Simulation summary

r²SCAN ΔSCF on r²SCAN+rVV10 geometries gives a surface O atom (bonded to 2 Hf, and to Si of the adsorbate; 0.1 Å above the adsorbate-free surface's top heavy atom) beside the adsorbed product of the step SiH2(NEt2)2 → SiH2(NEt2)* + NEt2* on pristine (1̄11) facet of m-HfO₂ (coverage 0.76 per nm²) (remark: its lab check passed, but had no case like this; the product may have lower forms) a binding energy E_b of the oxygen 1s level with respect to the vacuum level of the surface without adsorbates (calibrated to one measured line) of 536.46 eV, a XPS chemical shift of O 1s from the substrate component of 0.98 eV, an O 1s XPS shift due to initial-state effects, measured from the substrate's own peak of 0.26 eV and a core-hole screening contribution to the O 1s BE shift relative to the substrate signal of 0.72 eV.

ωB97M-V/SMD//B3LYP-D4 gives the aqueous Si(OH)₂F-OSi(OH)₃ + HF reaction (Si–O cleavage, SiO₂ cluster model) (2 further explicit waters, etchant at 1 mol/L, associative path) (remark: this method missed its lab check) a Gibbs free energy of the product complex relative to the separated reactants at 25 °C of 12.9 kJ mol⁻¹.